Computed values

When the NH-decorated oxygen vacancy close to the a-SiO₂/a-InGaZnO₄ interface in model 2 (depth in a-InGaZnO₄ = 2.3 Å, relative to interface 1) is calculated with DFT (r2SCAN) (remark: one site in one model; includes a wider rearrangement of the stack; not checked against measurements), the binding energy (positive if bound) relative to a free NH radical, charge 0 before and after is 5.26 eV.

We ran RPBE on r2SCAN geometries on substitutional Mn solute on the Pt site at a coherent (111) twin boundary in Pt in Fm3̄m, No. 225 (remark: not checked against measurements) and found that its E_seg at the site nearest the fault plane, negative for binding is 0.021 eV and its E_seg at the most stable site near the fault, negative for binding is -0.023 eV.

We ran CCSD(T)//ωB97X-D3(BJ) on the MoO₂(OH)⁺ + OH⁻ channel in the electron-impact ion-pair dissociation of gas-phase MoO₂(OH)₂ (remark: not checked against measurements; some of this molecule's thresholds have a large triples correction) and found that its thermochemical onset at 0 K is 11.75 eV.

We ran TASK on r2SCAN geometries on SiGe (F-43m) with In on 3.7% of the Si sites (8.7×10²⁰ cm⁻³) (ordered alloy, periodic array of neutral dopants, at the undoped r2SCAN lattice, no spin-orbit coupling) (remark: not checked against measurements) and found that its Fermi level position below the VBM in a rigid-band model of the undoped host with the same number of holes is 0.364 eV and its D(EF) for rigid bands of the pure host at matched hole density is 3.9e+21 per eV per cm³.

We ran HISS + transition-state theory with a kT/h prefactor on a regular O atom near the interface of amorphous HfO2 on amorphous InGaZn4O7 (4.0 Å into the amorphous InGaZn4O7 from interface 2, total charge +1, reaction: O-H → H on another O, sought towards the channel's middle) (remark: one path at one site in one model; not checked against measurements) and found that its log10 of the zero-point-energy-corrected forward reaction frequency in Hz (s⁻¹) at 125 °C is 10.1 and its log10 of the zero-point-energy-corrected forward reaction frequency in Hz (s⁻¹) at 400 °C is 11.5.

When the etch step (*N)2SiF2 + HF(g) + NH3(g) → (*N)SiF3 + *NH + NH3(g) (HF breaking the Si-N back bond, with NH3 as the proton's relay; once the site has reacted with 1 HF) on amorphous Si₃N₄ slab bearing 4.3 NH₂ and 4.3 NH per square nanometer of surface (cleavage of the 1.75 Å bond of the Si initially coordinated by F at 1.59 and 1.61 Å and N at 1.73 and 1.75 Å, cell area 1.16 nm²) is calculated with HSE06-D3(BJ)//r2SCAN+rVV10 (remark: one patch of a glass that a learned potential made; one site of one small amorphous model; the surface is metastable, as it has a lower form), the calculated Eg of the thin slab before reaction, surface states included is 4.71 eV, the slab valence band maximum (VBM) including surface states, relative to vacuum, before reaction is -5.53 eV and the vacuum-referenced lowest unoccupied eigenvalue of the slab prior to the step is -0.82 eV.

We ran ωB97X-D3(BJ) on gaseous HfF4(thf)⁻ (doublet, anion of: tetrafluoro(tetrahydrofuran)hafnium) (remark: the ion is at best metastable) and found that its q_Hirshfeld(Hf) is 0.35 e, its minimum Hirshfeld atomic charge q(F) is -0.36 e, its highest net charge on an individual fluorine atom from Hirshfeld population analysis is -0.34 e, its Hirshfeld charge on the tetrahydrofuran ligand is 0.03 e, its integrated spin density on the Hf atom (Hirshfeld partitioning) is 0.93 and its unpaired spin population on each fluorine from Hirshfeld analysis is 0.01.

We ran RPA+rSE@PBEsol//r2SCAN+rVV10 on the HF adsorption complex on an isolated two-dimensional WS₂ single layer (intact molecule, surface coverage 0.72 nm^-2) (remark: not checked against measurements; probably bound too strongly, as single excitations are large) and found that its E_ads (negative for stable adsorption) is -0.12 eV.